DFT results

- Mg$_{4}$Ag$_{15}$Sn (P4/mmm, #123): r2SCAN calculated bandgap energy 0.0 eV
- FrTaN$_{2}$ (I-42d, #122): HSE06 calculated bandgap energy 3.1 eV
- Cu$_{6}$TaNbTe$_{8}$ (P-4m2, #115): HSE06 calculated bandgap energy 1.6 eV
- VS2Cl2 (C2/m): HSE06 calculated bandgap energy 2.5 eV
- Ag$_{2}$CuNiO$_{4}$ (P2/m, #10): HSE06 calculated bandgap energy 0.0 eV
- PuTa$_{4}$S$_{8}$ (C2/m, #12): HSE06 calculated bandgap energy 0.0 eV
- K$_{2}$Sc$_{2}$Sb$_{2}$S (I4/mmm, #139): HSE06 calculated bandgap energy 0.0 eV
- TlZnPuS$_{3}$ (Cmcm, #63): HSE06 calculated bandgap energy 2.2 eV
- TlSe3 (Aea2): r2SCAN+rVV10 calculated bandgap energy 0.0 eV
- Mg(ClO$_{4}$)$_{2}$ (P2$_{1}$/c, #14): HSE06 calculated bandgap energy 7.9 eV
- Ba4Ni3C5 (C2/m): r2SCAN calculated bandgap energy 0.0 eV
- AgAl$_{11}$O$_{17}$ (Ama2, #40): HSE06 calculated bandgap energy 4.9 eV
- LaMnSe$_{3}$ (P2$_{1}$/c, #14): HSE06 calculated bandgap energy 0.4 eV
- Mg$_{2}$GaSi (P2$_{1}$/m, #11): r2SCAN calculated bandgap energy 0.0 eV
- CoS2 (Pnnm): HSE06 calculated bandgap energy 0.0 eV; vs lab value: CoS2 (Pa-3): band gap = 0 eV (a metal, no gap)
- CmAtBr2 (C2/m): HSE06 calculated bandgap energy 3.9 eV
- CaPdIn$_{4}$ (Pmma, #51): r2SCAN calculated bandgap energy 0.0 eV
- Ba$_{2}$Gd$_{2}$Si$_{4}$O$_{13}$ (C2/c, #15): r2SCAN calculated bandgap energy 5.0 eV
- RbLiLu$_{2}$O$_{4}$ (Cmcm, #63): r2SCAN calculated bandgap energy 4.0 eV
- (NO2)RhF6 (P2/m): HSE06 calculated bandgap energy 2.1 eV
- α-GaGeTe: HSE06 calculated bandgap energy 0.9 eV
- Y4RhS3 (Cmmm): r2SCAN calculated bandgap energy 0.0 eV
- Li2AgBiBr6 (C2): HSE06 calculated bandgap energy 3.6 eV
- Sc$_{2}$TlP (R-3m, #166): r2SCAN calculated bandgap energy 0.0 eV
- Cs$_{4}$ScPu$_{3}$S$_{8}$ (R-3m, #166): HSE06 calculated bandgap energy 2.0 eV
- RbTlCuCl$_{4}$ (P2$_{1}$/m, #11): HSE06 calculated bandgap energy 2.1 eV
- Cs$_{2}$LiPS$_{4}$ (P-1, #2): HSE06 calculated bandgap energy 4.0 eV
- Na$_{2}$Cu$_{2}$Si$_{4}$O$_{11}$·2H$_{2}$O (P-1, #2): HSE06 calculated bandgap energy 4.5 eV
- KFe$_{2}$Cl$_{6}$ (P-1, #2): HSE06 calculated bandgap energy 1.8 eV
- AgAlO2 (R3m): HSE06 calculated bandgap energy 2.5 eV; vs lab value: AgAlO2 (β, cristobalite type): band gap = 2.95 eV
- MnHBr4 (P-1): HSE06 calculated bandgap energy 1.4 eV
- KCmGeS$_{4}$ (P2$_{1}$, #4): HSE06 calculated bandgap energy 3.4 eV